According to scalar-relativistic r2SCAN, a pair of neutral Be and Hf atoms in vacuum (classical trajectories on the repulsive branch of the lowest potential curve found, at the stated c.m. energy) (remark: not checked against measurements) has a momentum-transfer cross section at 100 eV of 2.35 Å², a momentum-transfer cross section at 300 eV of 1.31 Å², a momentum-transfer cross section at 1000 eV of 0.610 Å² and a momentum-transfer cross section at 3000 eV of 0.269 Å². According to PBE0-D4//rev-vdW-DF2, solid Zr(C7H7)(C5H5) (C7H7 has SMILES C1=CC=C[CH-]C=C1) (Pnma molecular crystal, 4 f.u. per primitive cell) (remark: the same calculation in rev-vdW-DF2 missed its lab check on differences between like compounds) has a sublimation energy at 0 K without ZPE of 91.6 kJ/mol, a Δ_subH at 298 K of 85.6 kJ/mol and a D4 dispersion contribution to the static sublimation energy of 89.6 kJ/mol. According to r2SCAN on r2SCAN+rVV10 geometries, an N atom (bonded to 2 H and C, and to Ti of the surface) of intact adsorbed BuNH2 on bare TiN (100) substrate (coverage 0.86 × 10¹⁴ cm⁻²) (remark: the hole is probably overscreened in this small cell) has a Bader charge on N in the core-hole state, including the charge of the hole of -1.39 e and an increase in the adsorbate's Bader electron population with the core hole (an overestimate of the charge transfer) of 0.67. According to r2SCAN-D4//ωB97X-D3(BJ), gaseous AgI (name: silver monoiodide) (remark: not checked against measurements; includes a large, rough spin-orbit shift) has an IE_ad of 8.68 eV.